monoclinic As1 Ga4 Sb3 [Cm, No. 8] by DFT (LDA) → computed E_LUMO − E_HOMO 0.018 eV